Simulation summary

The model's 39 N atoms bonded to six Ti in the electrode in a stack of amorphous Al2O3 between TiN(001) electrodes was studied in PBEsol on r2SCAN geometries (remark: atoms' shifts narrowly missed their lab check; one small model of the interface; the stack has a lower, rebuilt form), where its mean initial-state N 1s binding energy shift relative to the electrode-interior average equals 0.08 eV, its lowest N 1s binding energy shift in the initial-state approximation, relative to the average binding energy in the electrode interior equals -0.05 eV and its highest N 1s binding energy shift in the initial-state approximation, relative to the average binding energy in the electrode interior equals 0.22 eV. Within PBEsol on r2SCAN geometries, the model's 20 N atoms bonded to five Ti in the electrode in a stack of TiN(001)/a-HfO₂/a-SiO₂/TiN(001) with 1.7 nm⁻² of excess O (remark: atoms' shifts narrowly missed their lab check; one small model of the interface) is found to have a mean initial-state N 1s binding energy shift relative to the electrode-interior average of -0.47 eV, a lowest N 1s binding energy shift in the initial-state approximation, relative to the average binding energy in the electrode interior of -0.65 eV and a highest N 1s binding energy shift in the initial-state approximation, relative to the average binding energy in the electrode interior of -0.23 eV. Within PBEsol on HSE06 geometries, the model's 16 N atoms bonded to four Ga in the Al0.25Ga0.75N in a stack of Si₃N₄ on polar-face Al₀.₂₅Ga₀.₇₅N (remark: atoms' shifts narrowly missed their lab check; one small model of the interface) is found to have a mean initial-state N 1s core-level shift (CLS), referenced to the average BE inside the Al₀.₂₅Ga₀.₇₅N of 0.25 eV, a minimum initial-state N 1s core-level shift relative to the mean line inside the Al₀.₂₅Ga₀.₇₅N of -0.10 eV and a highest initial-state N 1s core-level shift with respect to the mean in the Al₀.₂₅Ga₀.₇₅N interior of 0.50 eV. The model's 67 N atoms bonded to three Si in the amorphous Si3N4 in a stack of model 2 of the SiO₂/Si₃N₄ interface was studied in PBEsol on HSE06 geometries (remark: atoms' shifts narrowly missed their lab check; one small model of the interface), where its average initial-state binding-energy shift ΔEB of the N 1s level from its mean in the interior of the amorphous Si₃N₄ equals 0.03 eV, its lowest initial-state N 1s BE shift with respect to the average line position inside the a-Si₃N₄ equals -0.88 eV and its maximum N 1s binding-energy shift in the initial-state approximation, referenced to the mean in the amorphous Si₃N₄ interior equals 0.88 eV. The model's 16 N atoms bonded to two Al and two Ga in the Al0.25Ga0.75N in a stack of SiO₂ on polar-face Al₀.₂₅Ga₀.₇₅N was studied in PBEsol on HSE06 geometries (remark: atoms' shifts narrowly missed their lab check; one small model of the interface), where its mean initial-state N 1s core-level shift (CLS), referenced to the average BE inside the Al₀.₂₅Ga₀.₇₅N equals -0.16 eV, its minimum initial-state N 1s core-level shift relative to the mean line inside the Al₀.₂₅Ga₀.₇₅N equals -0.69 eV and its highest initial-state N 1s core-level shift with respect to the mean in the Al₀.₂₅Ga₀.₇₅N interior equals 0.12 eV. The model's 60 N atoms bonded to four Ga in the GaN in a stack of Al₂SiO₅/GaN(0001) stack was studied in PBEsol on HSE06 geometries (remark: atoms' shifts narrowly missed their lab check; one small model of the interface), where its mean initial-state N 1s core-level shift (CLS), referenced to the average BE inside the GaN equals -0.01 eV, its minimum initial-state N 1s core-level shift relative to the mean line inside the GaN equals -0.22 eV and its highest initial-state N 1s core-level shift with respect to the mean in the GaN interior equals 0.29 eV. The model's 76 N atoms bonded to three Ga and one Al in the Al0.25Ga0.75N in a stack of coherent epitaxial film of Al₀.₂₅Ga₀.₇₅N on the (0001) surface of GaN was studied in PBEsol on HSE06 geometries (remark: atoms' shifts narrowly missed their lab check; one small model of the interface; the alloy is an ordered stand-in; includes this model's interface dipole), where its mean initial-state N 1s core-level shift (CLS), referenced to the average BE inside the GaN equals -0.19 eV, its minimum initial-state N 1s core-level shift relative to the mean line inside the GaN equals -0.27 eV and its highest initial-state N 1s core-level shift with respect to the mean in the GaN interior equals -0.13 eV. The model's 4 N atoms bonded to two Si, one Ga and one H in the amorphous Si3N4 in a stack of Si₃N₄ on polar-face GaN was studied in PBEsol on HSE06 geometries (remark: atoms' shifts narrowly missed their lab check; one small model of the interface; includes this model's interface dipole), where its mean initial-state N 1s core-level shift (CLS), referenced to the average BE inside the GaN equals 0.51 eV, its minimum initial-state N 1s core-level shift relative to the mean line inside the GaN equals -0.12 eV and its highest initial-state N 1s core-level shift with respect to the mean in the GaN interior equals 0.95 eV.